Within r2SCAN+rVV10, PdNi4S8 in F-43m is found to have a density of electronic states g(E) within roughly 0.4 eV on either side of the Fermi level of 0.426 states/eV per atom.
Bi substituting for Zr in ZrS in P4/nmm (1 in 16) was studied in HSE06 hybrid DFT, where its energy of substitution equals 3.71 eV.
Within rev-vdW-DF2, ZrSnPtSe5S in Cm is found to have a mh* (harmonic average over directions) of 0.319 mₑ and an E_mix (ref. ZrSnPtS6 and ZrSnPtSe6, both Cm) of 0.501 meV/atom.
Within DFT (PBEsol), a Ge atom occupying a Nb lattice site (GeNb) in F4NbOTl in C2 (site fraction 1/4) is found to have an energy of substitution of 6.34 eV.
Within DFT (PBEsol), In5P4As in R-3m is found to have a volume per atom of 20.8 Å^3/atom.
Within r2SCAN meta-GGA, AlCCrTi in P-6m2 is found to have a density of electronic states g(E) within roughly 0.2 eV on either side of the Fermi level of 0.677 states/eV per atom.
AgCuLaY(110) in F-43m (12.7 Å thick film) was studied in r2SCAN meta-GGA, where its density of electronic states g(E) within roughly 0.2 eV on either side of the Fermi level equals 0.850 states/eV per atom.
Within DFT (PBEsol), an In atom occupying a Zn lattice site (InZn) in AuCu2Zn in Pmm2 (site fraction 1/8) is found to have an energy of substitution of 0.47 eV.
Zn4SeTeS2 in Cm was studied in DFT-LDA, where its heat of formation equals -0.65 eV/atom.
Within r2SCAN+SOC, Ta5VC3 in P3m1 is found to have a density of electronic states g(E) within roughly 0.4 eV on either side of the Fermi level of 0.284 states/eV per atom.
The (311) surface of L12 TiCo3 in Pm-3m (6.4 Å film) was studied in r2SCAN+rVV10 (remark: doubtful: it includes the strain energy of another functional's geometry), where its surface formation energy equals 2.89 J m⁻².
Within r2SCAN meta-GGA, an Ag atom occupying a Cu lattice site (AgCu) in stannite CdCu2SiTe4 (site fraction 1/8) is found to have an a-axis lattice constant of 6.202 angstrom, a c lattice constant of 11.84 angstrom, a mean dopant-site bond length (CN = 4) of 2.742 angstrom and a change in cell volume per atom of 1.455 %.